the intermediate in the aqueous cleavage of the Si-Si bond of SiH2(OH)-SiH2PH2 (a cluster model of phosphorus-doped silicon) by water (3 further explicit waters, in pure water, direct path with no adduct; at this point: with the bond broken and a new group on the center) was studied in B3LYP-D4/C-PCM, where its interatomic distance r(Si-Si) for the bond to the departing group equals 4.181 angstrom.
Within r²SCAN, a Zn atom (with a share of the trapped electrons; neighbours O at 1.94, 1.97 and 2.19 Å; nearest metal Ga at 2.37 Å; 2.88 Å from the defect) at interstitial H (charge -1; as a hydroxyl; nearest metals Ga at 2.4 Å, Ga at 2.4 Å, Ga at 2.4 Å, Ga at 2.5 Å and Ga at 2.8 Å) in amorphous indium gallium zinc oxide with an atomic ratio of In:Ga:Zn = 1:4:1 (remark: not checked against measurements; a learned potential made the glass; it may ionize in a larger cell; metals trap two of the electrons, and in HSE06 such forms are almost never as stable as charge +1; without the cell's charged background, about 0.2 eV higher per unit of positive charge; with the core hole its sign may differ) is found to have an initial-state Zn 1s binding energy relative to the average for zinc in the defect-free film of 0.21 eV and an initial-state zinc 1s core-electron binding energy minus that of the same atom without the defect of -0.01 eV.
Within HSE06 on r²SCAN+rVV10 geometries, the 180° DW on (10-10) in wurtzite-type Al0.917Gd0.083N (IDB* (zigzag) domain wall, one random supercell of 216 sites, no configurational averaging) (remark: not checked against measurements) is found to have a domain wall energy of 178 mJ/m² and a mean E_b for domain wall motion by one step, wall kept flat of 536 mJ/m².
Within r²SCAN, Ca5Ir in Pnma (r2SCAN-relaxed structure, c < a < b) is found to have a product of bulk resistivity and electron mean free path for current along a, with constant mean free path of 29.7 ×10⁻¹⁶ Ω m², a ρλ along the b axis at constant λ of 31.5 ×10⁻¹⁶ Ω m², a ρλ along the c axis at constant λ of 29.1 ×10⁻¹⁶ Ω m² and a resistivity times electron mean free path (same λ for all states, from the directional mean of the conductivity) of 30.1 ×10⁻¹⁶ Ω m².